DFT results

zinc-blende CdTe in F-43m
functional: revTPSS
computed band gap: 1.00 eV
expt.: band gap 1.5 eV (sphalerite, at Γ)